DFT results

With DFT-r2SCAN, we obtain for tetragonal ordered LaZn2Ge1.5Si0.5 [P-4m2] a La-5d N(EF) per eV per La atom of 0.36, a La-4f N(EF) per eV per La atom of 0.12, a Zn-3d N(EF) per eV per Zn atom of 0.008, a Ge-4s N(EF) per eV per Ge atom of 0.024, a Ge-4p N(EF) per eV per Ge atom of 0.16 and a Si-3p N(EF) per eV per Si atom of 0.26.

Calculations on trigonal TlNpSnCl6 [P-31c] with r2SCAN+U yield a ΔHf of -1.68 eV/atom.

Calculations on ZnTiNb2O8 [P2] with DFT-r2SCAN yield a Zn 3d electron count per atom (filled states) of 9.9, a Zn 3d-band center vs. VBM (occupied states) of -4.01 eV, a Ti 3d electron count per atom (filled states) of 1.9, a Ti 3d-band center vs. VBM (occupied states) of -3.22 eV, a Nb 4d electron count per atom (filled states) of 2.5 and a Nb 4d-band center vs. VBM (occupied states) of -3.86 eV.

Calculations on rhombohedral NiGaS2 [R3m] with DFT-r2SCAN yield a V/N of 17.6 A^3/atom.

With r2SCAN+U shifted to the HSE06 gap, we obtain for trigonal CsFePdF6 [P312] a n(E ⊥ c) at 589 nm of 1.55 and a refractive index nc at 589 nm of 1.49.

Calculations on rhombohedral BaPd2Zn [R-3m] with DFT-r2SCAN yield a wavelength of the dip in reflectivity of 450 nm and a R at the reflectance dip of 40 %.

Calculations on tetragonal Y2VIr4Si3 [P-4m2] with DFT-r2SCAN yield an Y 4d electron count per atom (filled states) of 2.1, a DOS-weighted average of E − EF over occupied Y 4d states of -2.83 eV, a V 3d electron count per atom (filled states) of 3.9, a DOS-weighted average of E − EF over occupied V 3d states of -2.23 eV, an Ir 5d electron count per atom (filled states) of 8.1 and a DOS-weighted average of E − EF over occupied Ir 5d states of -3.50 eV.

Calculations on LiCaBO3 [Pbca] with DFT-r2SCAN yield a shear modulus μ of 48.8 GPa, a Young's modulus E of 124 GPa, a Poisson's ratio of 0.28, a theoretical density of 2.85 g/cc, a modulus of hydrostatic compression of 90.3 GPa and an A^U of 0.60.

Calculations on trirutile-type LiV2F6 with r2SCAN+U yield a CIE L* of 20, a CIELAB a* of -1, a b* coordinate in CIELAB colour space of -5 and a CIELAB chroma C* of 5.

Calculations on monoclinic CsKZrSe3 [C2/c] with r2SCAN+rVV10 yield a hole eff. mass (14° from [10−1]) of 0.65 mₑ and a hole eff. mass (10° from [101]) of 1.3 mₑ.

Calculations on tetragonal BaAu6Si2 [P4/mmm] with DFT-r2SCAN yield a C_abs/V of a small sphere in water (400–700 nm) of 17 μm²/μm³ and a C_abs/V of a small sphere in water (700–1350 nm) of 5.0 μm²/μm³.

With r2SCAN+rVV10, we obtain for orthorhombic Rb2HgBr3Cl [Immm] a V/N of 35.1 A^3/atom.

Calculations on rhombohedral ordered Na0.5Li0.5F [R-3m] with DFT-r2SCAN yield a magnitude of e²qQ/h at the Li site of 0.082 MHz, a Li NQR frequency ν_NQR (highest line) of 0.041 MHz, an EFG tensor eigenvalue Vzz for F of -0.118 ×10²¹ V/m² and an asymmetry parameter of the electric field gradient at F of 0.00.

Calculations on trigonal Ba3Mg2Cu2P4 [P-3m1] with DFT-r2SCAN yield a rate of change of the band gap with pressure of -22.5 meV/GPa, a calculated slope of Eg versus the natural logarithm of volume of 1.33 eV, a calculated logarithmic volume derivative of the minimum direct bandgap of 0.34 eV and a modulus of hydrostatic compression of 59.1 GPa.

With DFT-r2SCAN, we obtain for hexagonal InTaSe2 [P-6m2] an elastic constant C11 of 127 GPa, an elastic constant C12 of 35.2 GPa, an elastic constant C13 of 7.2 GPa, an elastic constant C33 of 100 GPa and an elastic constant C44 of 7.4 GPa.

Calculations on hexagonal LaPdZn [P63/mmc] with DFT-r2SCAN yield an average net Bader charge per La atom of 1.49 e, an average net Bader charge per Pd atom of -1.23 e and an average net Bader charge per Zn atom of -0.26 e.